First-principles data

[WC] GaAlPN (I212121): mixing energy relative to GaAlP2 and GaAlN2 in the P-4m2 structure = 131.8 meV per atom